{"compound": "VSi2O6", "space_group": "C2/c", "system": "(001) surface, 7.5 Å film", "method": "r2SCAN", "surface energy σ [J/m²]": 1.72}
{"compound": "triclinic Al2AsIn2Sb3(010)", "space_group": "P1", "system": "film thickness 8.8 Å", "method": "optPBE-vdW", "remark": "doubtful: it includes the strain energy of another functional's geometry", "surface energy σ [J/m²]": 0.52}